Calculated properties

* tetragonal PtPd3Si2 (space group I-42d): MACE-MPA-0 (machine-learned potential) (remark: doubtful) enthalpy of mixing ΔH_mix from the I4/mmm end members Pt2Si and Pd2Si -10.90 meV per atom